Computed values

Compound & Functional & Remark & Sc-C distance in the transition state (breaking bond) [Å] & Magnitude of the transition state's imaginary frequency (rigid slab) [cm-1] & Net Bader charge on the adsorbate in the transition state [e] & Zero-point correction to the forward barrier [eV] \\
\hline
reaction ScCp2Cl* → ScCpCl* + (Cp)* on Al/Sc-terminated Al3Sc(111) & rev-vdW-DF2 & DFT didn't follow the whole path & 2.44 & 76 & -0.34 & -0.05 \\